DFT results

## α-glycine (C$_{2}$H$_{5}$O$_{2}$N) (#14)
r2SCAN+D4 results
field gradient Vzz at N: 2.68 10²¹ V/m²
asymmetry η of the gradient at N: 0.53
frequency of ¹⁴N's highest NQR line: 1.170 MHz

## CN$_{2}$Zn (#122)
r2SCAN+D4 results
field gradient Vzz at N: 1.79 10²¹ V/m²
asymmetry η of the gradient at N: 0.63
frequency of ¹⁴N's highest NQR line: 0.802 MHz